Simulation summary

* ordered As$_{2}$S$_{2}$Te$_{0.5}$Se$_{0.5}$ (#44): LDA (remark: doubtful: it includes the strain energy of another functional's geometry) alloy formation enthalpy from the I41md parent compounds As$_{2}$S$_{2}$Te and As$_{2}$S$_{2}$Se 3.628 meV/atom